r2SCAN with the gap of HSE06, with independent particles gives Mo1 O6 Pb3 (P$\bar{1}$) (gap: HSE06, wavelength: 200, period: 100, width: 30, height: 150) a film refractive index at 200 nm of 2.37 and a film extinction coefficient at 200 nm of 1.37.